Calculations on YInAl2N4 [P4/mmm] with PET-OMat-S+D3(BJ) (machine-learned potential) (remark: without LO-TO splitting) yield an ω_max(Γ) of 758 cm-1.